Task: estimate the r²SCAN result for the 3C polytype of SiC (F-43m) with nitrogen substituting for 3.7% of the carbon at a dopant density of 1.8×10²¹ cm⁻³ (periodic dopants in the neutral charge state, lattice vectors of the r2SCAN-relaxed undoped host, spin-orbit effects omitted) (remark: not checked against measurements).
Answer: carrier group velocity at the Fermi surface divided by that of the pristine host band, corrected for the array's zone folding 0.99, Bloch character of the unfolded band at the Fermi energy 96 %, N-derived fraction of the band at the Fermi level E_F 2.8 % and pre-doping band weight on the replaced atom at E_F 1.1 %

Q: What does HSE06 on r2SCAN geometries give for an O atom (bonded to 1 In, 1 Ga and 2 Zn; 2.84 Å from the defect) at interstitial H (charge -1; as H on metal; nearest metals Zn at 1.7 Å, Zn at 1.7 Å, Ga at 2.8 Å, Zn at 3.0 Å and In at 3.1 Å) in amorphous In-Ga-Zn oxide (In:Ga:Zn = 5:1:6) (remark: such values missed their lab check; a learned potential made the glass; usually not the lowest form at this charge)?
A: The ¹⁷O C_Q is 1.81 MHz.

Q: What does PBE0-D3(BJ) give for the gas-phase reaction BH2(NiPr2) → BH3 + iPrN=CMe2 (remark: not checked against measurements)?
A: The ΔH_rxn at 298 K is 238.3 kJ/mol and the molar reaction entropy Δ_rS_m at 298 K and 1 bar is 176 J/(mol K).

Q: What does DD-RSH-CAM give for As on O's site in B-Ta2O5 [C2/c] (on the 8f site with 2 Ta neighbours at a mean 1.92 Å)?
A: The shortest As–O bond length, q = +5 is 1.68 angstrom, the displacement of As from the lattice site in charge state +5 is 1.42 angstrom, the shortest As–O bond length, q = +3 is 1.76 angstrom, the displacement of As from the lattice site in charge state +3 is 1.25 angstrom, the shortest As–Ta bond length, q = -1 is 2.33 angstrom and the displacement of As from the lattice site in charge state -1 is 0.94 angstrom.

Task: estimate the LAK result for fluorite-type Ga2Au (remark: not checked against measurements).
Answer: areal ballistic conductance for transport normal to the (001) plane 0.685 ×10¹⁵ S/m², areal ballistic conductance for transport normal to the (110) plane 0.678 ×10¹⁵ S/m², areal ballistic conductance for transport normal to the (111) plane 0.706 ×10¹⁵ S/m² and direction-averaged specific Sharvin conductance 0.690 ×10¹⁵ S/m²

Task: estimate the PBE0-D3(BJ) result for gaseous ReCp(CO)2(py) (py: pyridine).
Answer: molecular dipole moment 6.72 D, E(HOMO) -5.47 eV, calculated energy difference between the LUMO and the HOMO 3.66 eV, zero-point energy (ZPE) 507.7 kJ/mol, standard molar entropy at 298 K 511 J/(mol K) and harmonic frequency of the strongest IR band 1975 1/cm

Q: What does PBEsol on rescaled r2SCAN geometries give for H trapped at a vacancy of N in MoN [Pnma] (H next to 6 Mo, including the vacancy's formation, H taken from H2 gas, removed N referred to the pure element) (remark: not checked against measurements; the defect's cell may have distorted, which slightly raises its energy)?
A: The solution energy E_sol excluding zero-point energy is 1.72 eV and the impurity solution energy after r2SCAN zero-point correction is 1.72 eV.

Q: What does rev-vdW-DF2//r2SCAN+rVV10 give for the reaction MoOCl4 → MoOCl3* + Cl* at a full inhibitor layer of butylphosphonic acid (bound by BuPO3H2 → PC4H10O3* + ½ H2; 5.4 per nm²), less one molecule per cell, on bare W(110) surface (lateral cell area: 1.48 nm²) (remark: not checked against measurements; the adsorbed precursor is ionized, so this holds only at about one per cell; the inhibitors move aside, over an unknown barrier; the reference layer relaxed to a lower form)?
A: The surface reaction barrier starting from the adsorbed state is 1.15 eV.